formula	case	method	remark	result
gaseous TaCl2(NH2)	name: amidodichlorotantalum	ωB97X-D3(BJ)	a ground state's spin is unsure	centre-to-ligand Ta–Cl distance 2.281 Å; d(Ta–N) 1.945 Å; angle subtended at Ta by two Cl atoms 128 deg; chlorine–tantalum–nitrogen angle 116 deg
NH₂/H-terminated Si(100)-(2×1) (one of each per dimer, all NH₂ on the same side of the dimer row)	intact adsorbed BCl3, adsorption density 0.85 nm⁻²	r²SCAN on r²SCAN+rVV10 geometries	-	ΔE_vac relative to the adsorbate-free surface 0.54 eV